Crystal & Symmetry & System & Theory & Remark & Result \\
\hline
amorphous InGaZnO4 with a low mass density of 5.24 g cm⁻³ & - & Ga atom (bonded to 4 O; 2.41 Å from the defect) at interstitial H (charge -1; as a hydroxyl; nearest metals Ga at 2.4 Å, Zn at 2.5 Å, Ga at 2.6 Å, Zn at 2.6 Å and Zn at 3.0 Å) & HSE06 on r2SCAN geometries & such values missed their lab check; a learned potential made the glass; metals trap two of the electrons, and in HSE06 such forms are almost never as stable as charge +1; includes a lasting rearrangement of the glass & C_Q(⁷¹Ga) 37.1 MHz \\
aqueous hydrolysis of the Si-N bond of Si(OSiH3)3-NHSiH3 (SiON cluster model) assisted by H3PO4 & - & explicit solvation by 3 further H2O, 1 mol dm⁻³ etchant, by an associative mechanism & ωB97M-V/SMD//B3LYP-D4 & this method missed its lab check & ΔE_elec of the product complex vs. separated reactants -89.6 kJ/mol \\
a-Si3N4 with 4.3 NH2/nm² and 4.3 NH/nm² & - & reaction Mo(PhEt)2 → Mo(PhEt)* + PhEt (Mo(PhEt)2 = bis(ethylbenzene)molybdenum) at a full inhibitor layer of acetylacetone (enol) (bound by Hacac + NH2* → C5H7O2* + NH3; 3.4 per nm²), A = 1.16 nm², P = 10 Pa & transition-state theory on r2SCAN+rVV10 & not checked against measurements; from a constrained structure, not a true saddle; its edge-sharing tetrahedra may be unusually reactive; one patch of a glass that a learned potential made; the final products' energy is unknown; the slab has a lower form; with estimated vibrations & log10 of the net rate per site in s⁻¹ at 150 °C, ignoring competing reactions -90.7; log10 of the net rate per site in s⁻¹ at 250 °C, ignoring competing reactions -74.1; log10 of the net rate per site in s⁻¹ at 350 °C, ignoring competing reactions -62.7 \\
InF3(01-12) facet & - & ligand transfer F* + Hhfac → hfac* + HF, which hands hfac to a top In atom (originally bonded to 6 F), 1.17 nm² supercell & transition-state theory on r2SCAN+rVV10 & this method missed its lab check on barriers; the products lie above the transition state & log10 of the kinetic constant in s⁻¹ for the adsorbed molecule passing over the barrier at 150 °C 7.5; log10 of the kinetic constant in s⁻¹ for the adsorbed molecule passing over the barrier at 250 °C 8.6; log10 of the kinetic constant in s⁻¹ for the adsorbed molecule passing over the barrier at 350 °C 9.4 \\
reaction of liquid water with Si(GeH3)(SiH3)2-H (a cluster model of SiGe) that breaks the Si-H bond & - & extra explicit H2O: 3, medium: pure water, mechanism: associative & ωB97M-V/C-PCM//B3LYP-D4 & this method missed its lab check & maximum Gibbs energy rise from the reactants or any minimum to a later transition state at 25 °C 149.0 kJ/mol; log10 of the reaction rate per bond in 1/s from the Eyring equation for pure water at 25 °C -13.3 \\
monoclinic HfO2 & P21/c & N on O's site, charge +2, spin 1/2, on the O site with 3 Hf at a mean 2.08 Å, about C1 symmetry, nucleus: Hf with 6 O at 2.03 to 2.28 Å and 1 N at 2.14 Å, 2.14 Å from the atom with the most spin & PBEsol on HSE06 geometries & - & spin density integrated over the atom's Voronoi cell -0.003 electrons \\
SiMe3(NMe2) adsorbed on TiN(111), with a full layer of NH in the places of the next N & - & adsorbed without dissociation, 1.08/nm² & rev-vdW-DF2 & not checked against measurements; an idealized termination & adsorption energy (negative if bound) -0.59 eV \\
otherwise H-terminated Si(001)-(2×1) with a top layer of Ge & - & reaction AsHC(CH3)3* → AsH2* + CH2C(CH3)2(g) (β-hydride elimination; the group's β H atom goes to the As atom that bore the alkyl) at the two atoms of one dimer (Ge-AsHC(CH3)3 and Ge-H), 2.36 nm² supercell & transition-state theory on ωB97M-V//r2SCAN+rVV10 & not checked against measurements; a lower path may exist; a structure isn't fully relaxed & log10[k(400 °C)/s⁻¹] -5.6; log10[k(600 °C)/s⁻¹] -1.1; log10[k(800 °C)/s⁻¹] 1.8; log10[k(1000 °C)/s⁻¹] 3.7 \\
gaseous RuCl2Br & - & name: bromodichlororuthenium & ωB97X-D3(BJ) & - & Hirshfeld charge q(Ru) 0.47 e; q_Hirshfeld per Cl atom -0.19 e; Hirshfeld charge q(Br) -0.08 e; Hirshfeld ρs(Ru) 2.33; integrated spin density on each Cl atom (Hirshfeld partitioning) 0.22; Hirshfeld ρs(Br) 0.22 \\
Al3Ru2 & I4/mmm & atomic site-swapping disorder, long-range order parameter S = 0.50, with 1 fully ordered and 0 fully disordered, static lattice, directionally averaged & LDA + Kubo-Greenwood on PBEsol geometries & not checked against measurements; run without spin, though such a defect may be magnetic; a cell changed shape, which a film might not allow & ρ_res 235 uOhm cm \\
H-terminated diamond(111) (one H per surface C atom) & - & band of the umbrella of CH3 bonded to Si (mixed with the bend of CH bonded to three C; 2 modes per cell) at the reacting site after the step C-H* + SiMe3(NMe2) → C-SiMe3* + HNMe2, 0.9 nm² surface cell & PBEsol & the product may have lower forms & intensity-weighted band centre (harmonic) 1212 cm-1 \\
amorphous SiO2 with 4.1 OH groups/nm² & - & Sn atom (in C8H25N4Sn; bonded to 4 N, and to O of the surface) of reacted Sn(NMe2)4 (turned into C8H25N4Sn (with H from the slab, on O)), at a coverage of 0.69/nm² & r2SCAN on r2SCAN+rVV10 geometries & one small patch, and a learned potential made the glass; the surface is metastable, as it has a lower form; other products may be lower & Bader charge on Sn in the ground state 2.21 e; Bader charge on core-ionised Sn, counting the hole's positive charge 2.40 e; screening electrons gained by the adsorbate with the core hole (Bader count, which overstates charge transfer) 0.15 \\